{"compound": "the reaction MoHCp(CO)3(g) + 1/4 CH3CH(CH3)OH(g) → Mo(s) + 1/4 CH3C(CH3)O(g) + 13/8 CH2CHCCH(g) + 3/2 CO2(g)", "method": "rev-vdW-DF2", "remark": "this method missed its lab check, putting depositions too far uphill", "electronic reaction energy [eV]": 2.99, "reaction free energy with each gas at 1 bar (200 °C) [eV]": 1.27, "reaction free energy with each gas at 1 bar (300 °C) [eV]": 0.92, "reaction free energy with each gas at 1 bar (400 °C) [eV]": 0.58}
{"compound": "reaction RuCp2(g) + 10 (CH3)2NNH2(g) → Ru(s) + 10 CH3NCH2(g) + 10 HCN(g) + 15 H2(g)", "method": "optB88-vdW//rev-vdW-DF2", "remark": "this method missed its lab check, putting depositions too far uphill", "electronic reaction energy [eV]": 15.70, "reaction free energy with each gas at 1 bar (200 °C) [eV]": -5.74, "reaction free energy with each gas at 1 bar (300 °C) [eV]": -9.27, "reaction free energy with each gas at 1 bar (400 °C) [eV]": -12.85}